DFT results

Compound, Symmetry, Functional, Computed lowest direct bandgap [eV]
Cu2Mn2O7, Fdd2, HSE06, 2.48